Simulation summary

Task: estimate the r²SCAN+rVV10 result for W(CO)6 on pristine rutile-type TiO2(110) (not dissociated, surface concentration 0.87E14 cm-2).
Answer: shortest O_ads–Ti_surf bond distance 2.53 Å, largest-magnitude change in W-C bond length on adsorption (signed) 0.014 Å and largest-magnitude change in C-O bond length on adsorption (signed) 0.010 Å